Computed values

With harmonic transition-state theory on RPBE//rev-vdW-DF2, we obtain for the reaction Al(CH3)2* → Al(CH3)* + CH3* on Al/Ni-terminated NiAl(110) precovered with 6.4 CH per nm² (0.94 nm² cell) (remark: the layer has a lower arrangement that the search missed) a lg(k<sub>fwd</sub>/s⁻¹) at 200 °C of 7.5, a lg(k<sub>fwd</sub>/s⁻¹) at 300 °C of 8.4 and a lg(k<sub>fwd</sub>/s⁻¹) at 400 °C of 8.9.
With HSE06 on r2SCAN geometries, we obtain for a Ga atom (bonded to 4 O; 2.83 Å from the defect) at an O vacancy (charge +2; the missing O was bonded to 3 Ga; nearest metals Ga at 2.4 Å, Ga at 2.5 Å, Ga at 2.6 Å, Ga at 2.8 Å and Zn at 3.0 Å) in amorphous Ga-Zn mixed oxide with a molar Ga-to-Zn ratio of 2:1 (remark: such values missed their lab check; a learned potential made the glass; includes a lasting rearrangement of the glass) a ⁷¹Ga quadrupole coupling constant (C_Q) of 21.4 MHz.